Calculated properties

Within mTASK, orthorhombic Sr2CaMgZn2N4 (Amm2) is found to have a hole eff. mass (directional harmonic avg.) of 0.798 m0.

Within DFT-LDA, FeS (P4/nmm) (+1% uniaxial strain along [100]) (remark: without LO-TO splitting) is found to have a highest phonon wavenumber at q = 0 (without LO–TO splitting) of 435 cm⁻¹.

Within HSE06 hybrid DFT, tetragonal Sr2EuCaMg2 (I4/mmm) (remark: not the ground state) is found to have an atomic volume of 41 Å3/atom.

trigonal Ga2Al2N3P (P3m1) (uniaxial strain ε = +1.6% along [1-100]) was studied in r2SCAN meta-GGA, where its density of states within about 0.2 eV of the Fermi energy equals 0.036 states/eV per atom, its E_strained − E_unstrained equals 2.362 meV per atom and its tension-positive uniaxial stress equals 3.677 GPa.